First-principles data

Calculations on MgAl2Se4 in I-42m with r2SCAN0 (remark: doubtful: it includes the strain energy of another functional's geometry) yield an energy relative to the I-4 order of 25.69 meV/atom.